Computed values

With detailed balance with unit sticking on optB88-vdW//rev-vdW-DF2, we obtain for SiCl3OC(CH3)(CHC(CH3)(O)) adsorbed on Sc/Si-terminated ScSi(010) (axes c < a < b) (remark: the same calculation in rev-vdW-DF2 missed its lab check on binding energies; a lower, chelated state may have been missed) a log10 of the desorption rate constant in s⁻¹ (200 °C) of -19.6, a log10 of the desorption rate constant in s⁻¹ (300 °C) of -12.9 and a log10 of the desorption rate constant in s⁻¹ (400 °C) of -8.2.
Calculations on an O atom (bonded to 2 Ga and 1 Zn; 3.26 Å from the defect) at interstitial H (charge -1; as H on metal; nearest metals Ga at 1.5 Å, Ga at 2.7 Å, Ga at 2.8 Å, Ga at 3.2 Å and Zn at 3.3 Å) in low-density amorphous InGaZnO₄ (5.53 g/cm³) with LAK on r2SCAN geometries (remark: such values missed their lab check; a learned potential made the glass; usually not the lowest form at this charge; includes a lasting rearrangement of the glass) yield a quadrupole coupling C_Q of ¹⁷O of 5.59 MHz.
Calculations on the aqueous cleavage of the Si-H bond of Si-H on the dimer of a nine-atom cage cut from Si(100) and capped with H (a cluster model of silicon) by F⁻ (3 further explicit waters, etchant at 1 mol/L, associative path) with LC-ωPBE-D3(BJ)/SMD//B3LYP-D4 (remark: this method missed its lab check; the change with temperature is unreliable) yield a log10 of the Eyring rate per bond in s⁻¹ (80 °C, 1 mol/L of etchant) of -10.5.
Calculations on C on O's site next to interstitial Cu in monoclinic HfO2 (P21/c) (charge 0, spin 1/2, on the O site with 4 Hf at a mean 2.20 Å, about C1 symmetry, nucleus: Hf with 6 O at 2.04 to 2.25 Å and 1 C at 2.33 Å, 2.33 Å from the atom with the most spin) with hybrid DFT (HSE06) (remark: hardly checked against measurements for such a metal; the isotropic part lacks core polarization) yield an isotropic ¹⁷⁷Hf hyperfine coupling a of 93.8 MHz and an axial ¹⁷⁷Hf hyperfine coupling b (A∥ = a + 2b) of 13.7 MHz.
Calculations on the Y–Sc complex (Y_Hf–Sc_Hf) in ordered Hf₀.₅Zr₀.₅O₂ (Pc) (polar orthorhombic phase, Hf and Zr in alternate (001) planes, charge -1, spin 1/2, about C1 symmetry, nucleus: O with 1 Hf at 2.08 Å, 1 Sc at 2.19 Å, 1 Zr at 2.22 Å and 1 O at 2.33 Å, 2.33 Å from the atom with the most spin) with DD-PBE0 on HSE06 geometries (remark: this charge is never the stable one) yield an isotropic ¹⁷O hyperfine coupling a of -52.1 MHz, an axial ¹⁷O hyperfine coupling b (A∥ = a + 2b) of -64.9 MHz, a quadrupole coupling eQVzz/h of ¹⁷O of -6.06 MHz and a net spin on the atom (in its Voronoi cell) of 0.406 electrons.
With PBEsol on r2SCAN geometries, we obtain for Rh migration by the vacancy mechanism in TiN (Fm-3m) (on Ti's site, paired with a vacancy of Ti, rich limits set by the pure elements or spontaneous vacancies, ignoring other compounds) (remark: the same calculation in r2SCAN missed its lab check; diffusion in real samples may be far faster) an activation energy of diffusion with equilibrium vacancies (Ti-rich) of 5.20 eV and an activation energy of diffusion with equilibrium vacancies (N-rich) of 2.66 eV.
Calculations on an O atom (bonded to 1 In, 2 Ga and 1 Zn; 3.14 Å from the defect) at interstitial H (charge -1; as a hydroxyl; nearest metals Zn at 2.2 Å, Ga at 2.2 Å, In at 2.7 Å, Zn at 2.8 Å and Ga at 3.1 Å) in amorphous In-Ga-Zn-O (In:Ga:Zn = 1:2:1) with DFT (r2SCAN) (remark: not checked against measurements; a learned potential made the glass; metals trap two of the electrons, and in HSE06 such forms are almost never as stable as charge +1; without the cell's charged background, about 0.2 eV higher per unit of positive charge; with the core hole its sign may differ) yield an initial-state O 1s binding-energy shift (relative to its element's mean in the defect-free film) of 0.66 eV and an initial-state O 1s binding-energy shift (relative to the same atom without the defect) of -0.03 eV.
Calculations on O-site C with added H close to the a-HfO₂/a-InGa₃Zn₂O₈ interface (6.8 Å into the amorphous InGa3Zn2O8 from interface 2) with hybrid DFT (HSE06) (remark: one site in one model; this method missed its lab check) yield an isotropic C-13 hyperfine coupling of the atom with the most spin (charge state +4) of 78.1 MHz.
With rev-vdW-DF2, we obtain for an ordered monolayer of the carboxylic acid C19H38O2 (R-COOH → RCOO* + H*, R = octadecyl, H* on a surface anion) on bare RuO2(110) (2.55 molecules per nm², 1 per cell) (remark: this kind of calculation missed its lab check; r2SCAN+rVV10's magnetism here may be an artefact; such tilts were far too large; without spin, though the layer may be magnetic) a tilt of the tails from the surface normal of 64 degrees.
Calculations on the reaction Pt(CH3)3(Cp)* → Pt(cyclo[CCHCHCHCH])(CH3)3* + H* on Si-terminated PtSi(011) (axes b < a < c) precovered with 5.7 I per nm² (1.58 nm² cell) with harmonic transition-state theory on optB88-vdW//rev-vdW-DF2 (remark: the same calculation in rev-vdW-DF2 missed its lab check on clean surfaces' barriers; the layer rearranges into a higher form than its reference, and a lower one may exist; may be too fast, as any rise to the separated fragments isn't counted) yield a log10 of the reaction probability per collision from the gas (300 °C, if the layer doesn't block it) of -17.3.
Calculations on a ferroelectric o-phase (Pca21) Hf₀.₅Zr₀.₅O₂ (001) layer between two grounded Ti-terminated TiN (111) contacts (8 cation planes thick, ordered alloy, rock-salt TiN strained to fit the film, abrupt single-domain model, polarization counted from cubic fluorite, with 1 O added for each outermost cation at its top interface, at the top electrode) with r2SCAN+rVV10 (remark: this method missed its lab check; a band edge is near the Fermi level in r2SCAN+rVV10, so carriers may spill into the film; electrons in the film probably pin an interface's barrier; includes any change in the interface's bonding) yield a change in the electron barrier on polarization switching (pointing away from the electrode minus toward it) of 1.22 eV.
Calculations on an O atom (bonded to 1 In, 1 Ga and 1 Zn; 3.84 Å from the defect) at an O vacancy (charge 0; the missing O was bonded to 1 Ga and 3 Zn; nearest metals Zn at 1.4 Å, Ga at 1.6 Å, Zn at 2.4 Å, Zn at 2.6 Å and Zn at 3.3 Å) in amorphous In-Ga-Zn-O (In:Ga:Zn = 1:3:6) with HSE06 on r2SCAN geometries (remark: such values missed their lab check; a learned potential made the glass; includes a lasting rearrangement of the glass) yield a quadrupole coupling C_Q of ¹⁷O of 3.81 MHz.
Calculations on randomly placed Si atoms on Al sites in AlIr (Pm3̄m) (2.8 per 100 lattice sites, or 6% of the Al sites) with DFT-PBEsol yield a density of states at the Fermi level of 0.38 states/(eV atom).
With r2SCAN on r2SCAN+rVV10 geometries, we obtain for a free-standing (110) film of 10 cation layers cut from zinc blende (F-43m) GaN (indexed on a 4.5 × 4.5 × 4.5 Å cell, 2×2 cell, with 3 H2O taken up on each face per 57 Å² cell) (remark: the same calculation in r2SCAN+rVV10 missed its lab check) a surface energy (mean of both faces, relative to the crystal and free H2O at 0 K) of -0.04 J/m2 and an energy change from the bare film (per H2O taken up, negative if favorable) of -2.465 eV.
With r2SCAN+rVV10, we obtain for an Al atom (bonded to 3 N, and to Co of the surface) of intact adsorbed Al(NMe2)3 on bare CoSi2(111), ending in a Si-Co-Si trilayer (coverage 0.91 per nm²) a shortest bond length Al-N of 1.81 Å, a longest bond length Al-N of 2.01 Å, a bond length Al-Co (to the surface) of 2.42 Å and a height above the adsorbate-free surface's top heavy atom of 1.8 Å.
Calculations on an O atom (bonded to 2 In, 1 Ga and 1 Zn; to 2 In and 1 Zn without the defect; 3.14 Å from the defect) at an O vacancy (charge +2; the missing O was bonded to 3 In; nearest metals In at 2.2 Å, In at 2.4 Å, In at 2.7 Å, Ga at 2.8 Å and Zn at 3.3 Å) in amorphous In-Ga-Zn-O (In:Ga:Zn = 2:3:1) with DFT (r2SCAN) (remark: such values missed their lab check; a learned potential made the glass; the sign means little, as η is near 1) yield a quadrupole coupling C_Q of ¹⁷O of -2.88 MHz and a field-gradient asymmetry η of 0.98.
Calculations on Ca replacing Sb in orthorhombic antimony selenide (on the 4c site with 6 Se neighbours at a mean 2.95 Å, with the pure elements as reservoirs) with hybrid DFT (HSE06) (remark: not checked against measurements) yield a formation energy with Fermi level in mid gap of -3.51 eV, a most stable charge with Fermi level in mid gap of -1 e, a formation energy with Fermi level at valence band top (charge +1) of -3.57 eV and a formation energy with Fermi level at valence band top (charge -1) of -2.79 eV.
With hybrid DFT (HSE06), we obtain for the Ti–Cl complex (Ti_Si–Cl_C) in 4H-silicon carbide (4H polytype, charge +1, spin 1, on the quasi-cubic site of C and the quasi-cubic site of Si, about Cs symmetry, nucleus: Ti with 4 C at 1.96 to 2.38 Å, 1 Cl at 2.41 Å and 1 Si at 2.63 Å, part of the defect and with the most spin) (remark: the ground state is unsure) a net spin on the atom (in its Voronoi cell) of 0.766 electrons, a net s spin on the atom (in its PAW sphere) of 0.006 electrons, a net p spin on the atom (in its PAW sphere) of 0.004 electrons and a net d spin on the atom (in its PAW sphere) of 0.706 electrons.
Calculations on the water-solvated [Pd(CH₂N₅)(OH)(H₂O)₂] complex (square planar, singlet, ligand bound by 1 ring N; ligand, in any protonation state: 5-aminotetrazolate) with B3LYP-D4/C-PCM with no outer waters yield a highest harmonic wavenumber of 3786 cm-1.
With HSE06 ΔSCF on r2SCAN geometries, we obtain for a Ga atom (neighbours O at 1.80, 1.85, 1.88 and 1.90 Å; nearest metal Zn at 3.07 Å; 2.41 Å from the defect) at interstitial H (charge +1; as a hydroxyl; nearest metals Ga at 2.4 Å, Zn at 2.4 Å, Zn at 2.5 Å, Ga at 2.6 Å and Zn at 2.7 Å) in amorphous Ga-Zn oxide (Ga:Zn = 1:5) (remark: not checked against measurements; a learned potential made the glass; without the cell's charged background, about 0.2 eV higher per unit of positive charge) a core-level Ga 2p binding-energy shift (relative to its element's mean in the defect-free film) of 0.34 eV.
Calculations on the Si₃H₈* → SiH₃SiH₂* + SiH₃* step on Si-terminated NiSi₂(111) already holding 1.7 PF₃* per nm² (1.15 nm² cell) with r2SCAN+rVV10//rev-vdW-DF2 (remark: the same calculation in rev-vdW-DF2 missed its lab check on clean surfaces' barriers; only an estimate, as no saddle converged) yield an activation barrier from the adsorbed reactant of 0.82 eV and an energy of the transition state less that on the clean surface, both relative to the gas of -0.10 eV.
Calculations on SiH₃Cl* dissociation into SiH₂Cl* and H* on the Si-terminated (112) surface of tetragonal WSi₂ with 6.4 preadsorbed Br atoms per nm² (1.24 nm² cell) with rev-vdW-DF2 (remark: this method missed its lab check on clean surfaces' barriers; the layer has a lower arrangement that the search missed; the surface itself rearranges; the layer rearranges into a higher form than its reference, and a lower one may exist) yield an energy of the transition state relative to the gas-phase reactant of 0.89 eV.
Calculations on CHCCHO* on Rh(100) with RPBE//rev-vdW-DF2 (remark: the same calculation in rev-vdW-DF2 missed its lab check) yield an adsorption energy (negative if bound) of -2.69 eV and a formation energy (against CH4(g), H2O(g) and H2(g)) of 4.39 eV.
With RPBE//r2SCAN+rVV10, we obtain for the reaction O-Sn(NMe2)3* + O3 → O-Sn(NMe2)2(NMeCH2-OOOH)* (oxidant's insertion; following O-H* + Sn(NMe2)4 → O-Sn(NMe2)3* + HNMe2; the grafted Sn is bonded to one O and one OH of the surface) on hydroxylated rutile SnO₂(110) with 4.7 terminal and 4.7 bridging OH groups per nm² (1.29 nm² cell) (remark: not checked against measurements; one determinant describes ozone poorly; sensitive to the slab's thickness; the starting surface has a lower form) an activation barrier (from an intermediate) of 0.52 eV, a transition-state energy (relative to the separated reactants) of -0.09 eV and a reverse barrier (largest rise from a minimum to a saddle) of 1.88 eV.